First-principles data

[r2SCAN meta-GGA] amorphous InGaZnO4, Zn atom (bonded to 4 O; 3.31 Å from the defect) at an O vacancy holding one H (charge -1; as H on metal; the missing O was bonded to 2 In, 1 Ga and 1 Zn; nearest metals In at 2.1 Å, Ga at 2.1 Å, Zn at 2.2 Å, In at 2.3 Å and Zn at 3.3 Å) (remark: such values missed their lab check; a learned potential made the glass; it may ionize in a larger cell; metals trap two of the electrons, and in HSE06 such forms are almost never as stable as charge +1; the sign means little, as η is near 1): ⁶⁷Zn quadrupolar coupling constant C_Q = 17.5 MHz, EFG tensor asymmetry = 0.99